Formula & System & Functional & Remark & Result \\
\hline
amorphous SiO2 with 4.1 OH per nm² & methoxo(methyl)bis(methylcyclopentadienyl)hafnium adsorbed on a full inhibitor layer of acetic acid (bound by AcOH + OH* → C2H3O2* + H2O; 3.4 per nm²), 1.45 nm² cell & r2SCAN+rVV10 & one patch of a glass that a learned potential made; the slab has a lower form & shortest distance from the molecule's H to an inhibitor's O 2.38 Å; height of the precursor's Hf above the undisturbed layer's top heavy atom 1.2 Å; net Bader charge of the adsorbed molecule 0.02 e \\
a-Si$_{3}$N$_{4}$ with 4.3 NH$_{2}$/nm² and 4.3 NH/nm² & dicarbonyl(methylcyclopentadienyl)(nitrosyl)molybdenum adsorbed on a full inhibitor layer of acetylacetone (enol) (bound by Hacac + NH2* → C5H7O2* + NH3; 3.4 per nm²), 1.16 nm² cell & r2SCAN+rVV10 & one patch of a glass that a learned potential made; the slab has a lower form & shortest distance from the molecule's H to an inhibitor's O 2.36 Å; height of the precursor's Mo above the undisturbed layer's top heavy atom 2.2 Å; net Bader charge of the adsorbed molecule -0.01 e \\